Calculated properties

WC predicts that Co4HfV3 (Im-3m) (remark: doubtful: it includes the strain energy of another functional's geometry) has a ΔE_mix vs. Pm-3m CoV and Pm-3m CoHf of 65.55 meV atom⁻¹.